Simulation summary

kesterite SnZnCu2Se4, Ir_{Cu} (site 1 of 2), 1 out of 10 by r²SCAN+D3(BJ)-ATM -> substitution energy 2.72 eV
Zr2O (P-3m1), C substituting for O, 1 in 9 by MACE-MPA-0 (machine-learned potential) -> substitution energy 3.04 eV
Hg2Cd2SeTe3 (Pmm2), Br_{Te} (site 1 of 2), 1 out of 12 by PET-OMat-S+D3(BJ) (machine-learned potential) -> substitution energy -0.72 eV
Ti2IrRhCo2Al2 (P-4m2), Hf substituting for Ti, 1 in 8 by r²SCAN+rVV10 (remark: doubtful: it includes the strain energy of another functional's geometry) -> substitution energy 0.24 eV
molybdenum phosphide (MoP) (P3m1), Gd_{Mo}, 1 out of 18 by SevenNet-0 (machine-learned potential) -> substitution energy -0.54 eV
YbOBr (P4/nmm), Cl_{Br}, 1 out of 8 by rVV10 -> substitution energy -0.32 eV
intermetallic Nb4Al3 (Cmmm), Sn_{Al}, 1 out of 12 by PBEsol -> substitution energy 0.86 eV
Ag2CdGeS4 (Pmn21), Bi substituting for Ge, 1 in 4 by r²SCAN+D3(BJ)-ATM -> substitution energy 1.61 eV
SnGe5Si2 (Pmm2), Pb_{Sn}, 1 out of 4 by MS0 (remark: doubtful: it includes the strain energy of another functional's geometry) -> substitution energy 0.64 eV
iron aluminum silicide (Fe3Al2Si3) (P-1), Zr_{Al} (13-fold site), 1 out of 8 by MACE-MPA-0 (machine-learned potential) -> substitution energy 0.97 eV
hafnium titanium germanide (Hf3Ti2Ge3) (P63/mcm), Sn_{Ge}, 1 out of 12 by vdW-DF2 -> substitution energy 1.13 eV
Ga7P2As5 (I-4m2), Bi_{As} (site 3 of 3), 1 out of 10 by PBEsol -> substitution energy 1.24 eV
CaGa4O7 (C2/c), Be substituting for Ga (site 2 of 2), 1 in 8 by MACE-MPA-0 (machine-learned potential) -> substitution energy 0.09 eV
rhombohedral TiBaO3, Ca_{Ba}, 1 out of 9 by r²SCAN+D3(BJ)-ATM+SOC (remark: doubtful: it includes the strain energy of another functional's geometry) -> substitution energy 0.32 eV
strontium actinium iron oxide (SrAcFeO4) (I4mm), Zn_{Fe}, 1 out of 5 by r2SCAN -> substitution energy 0.03 eV
indium aluminum sulfide (InAlS2) (Ima2), Sn_{Al}, 1 out of 8 by LDA (remark: doubtful: it includes the strain energy of another functional's geometry) -> substitution energy 3.01 eV